crystal; space group; functional; superconducting temperature by anisotropic Eliashberg theory [K]; measured
LuAu4; I4/m; anisotropic Eliashberg theory in PBEsol; 0.0; -
Nb2B2C; R-3m; anisotropic Eliashberg theory in PBEsol; 10.9; -
ScOs2Si2; I4/mmm; anisotropic Eliashberg theory in PBEsol; 0.6; -
AcRu2As2; I4/mmm; anisotropic Eliashberg theory in PBEsol; 3.9; -
Ag3Sn; Pm-3m; anisotropic Eliashberg theory in PBEsol; 0.1; Ag3Sn (Pmmn): superconducting temperature = 1.36 K
YScB4; Pmmm; anisotropic Eliashberg theory in PBEsol; 0.4; -
ThSbTe; P4/nmm; anisotropic Eliashberg theory in PBEsol; 0.0; -
AcTh2BiSb2; P-3m1; anisotropic Eliashberg theory in PBEsol; 0.0; -
BaCuP; P63/mmc; anisotropic Eliashberg theory in PBEsol; 0.0; -
Tc6CoGe; P-6m2; anisotropic Eliashberg theory in PBEsol; 7.1; -
Li2InPb2; I4/mmm; anisotropic Eliashberg theory in PBEsol; 2.8; -
Zr3In; Pm-3m; anisotropic Eliashberg theory in PBEsol; 0.2; -
Zr6PtSb2; P-62m; anisotropic Eliashberg theory in PBEsol; 0.2; -
Ti4NbC4N; R-3m; anisotropic Eliashberg theory in PBEsol; 1.3; -
CaLaBi; I4/mmm; anisotropic Eliashberg theory in PBEsol; 0.0; -
LiGe; P4/mmm; anisotropic Eliashberg theory in PBEsol; 4.1; -